Calculated properties

CaHf15O31 (space group P1)
functional: r2SCAN meta-GGA
⟨q_Bader⟩(Ca): 1.58 e
⟨q_Bader⟩(Hf): 2.73 e
⟨q_Bader⟩(O): -1.37 e

potassium hexachloroniobate(IV) (space group P4/mnc)
functional: r2SCAN+rVV10
⟨q_Bader⟩(K): 0.88 e
⟨q_Bader⟩(Nb): 2.20 e
⟨q_Bader⟩(Cl): -0.66 e

RuCuZn2 (space group Fm-3m)
functional: r2SCAN meta-GGA
⟨q_Bader⟩(Ru): -0.52 e
⟨q_Bader⟩(Cu): -0.02 e
⟨q_Bader⟩(Zn): 0.27 e

NdPP (space group P21/c)
functional: r2SCAN meta-GGA
⟨q_Bader⟩(Nd): 2.46 e
⟨q_Bader⟩(P): 3.88 e
⟨q_Bader⟩(O): -1.56 e